Computed values

With r2SCAN+rVV10, we obtain for C12H8N4S4Zn in C2/c a H 1s PDOS per atom integrated over occupied states of 0.7, a H 1s-band center vs. VBM (occupied states) of -6.35 eV, a S 3p PDOS per atom integrated over occupied states of 4.1 and a S 3p-band center vs. VBM (occupied states) of -2.34 eV.
With DFT (r2SCAN), we obtain for Ti2NiIrCu2Ga2 in P-4m2 a Cu 3d PDOS per atom integrated over occupied states of 9.7, a band center ε_3d − E_F of occupied Cu states of -3.57 eV, a Ga 4s PDOS per atom integrated over occupied states of 1.2, a band center ε_4s − E_F of occupied Ga states of -7.63 eV, a Ga 4p PDOS per atom integrated over occupied states of 2.8 and a band center ε_4p − E_F of occupied Ga states of -3.71 eV.
Calculations on C17H11NO in Pc with r2SCAN+rVV10 yield a N 2p PDOS per atom integrated over occupied states of 3.5 and a N 2p-band center vs. VBM (occupied states) of -3.84 eV.
With r2SCAN+rVV10, we obtain for Ba6P2NBr3 in C2/m a Ba 5p PDOS per atom integrated over occupied states of 6.0, a Ba 5p-band center vs. VBM (occupied states) of -12.69 eV, a P 3p PDOS per atom integrated over occupied states of 4.9, a P 3p-band center vs. VBM (occupied states) of -0.37 eV, a N 2p PDOS per atom integrated over occupied states of 4.8 and a N 2p-band center vs. VBM (occupied states) of -0.24 eV.